DFT results

1. La2LuScO6 (Pm): PBEsol computed VBM–CBM gap 3.39 eV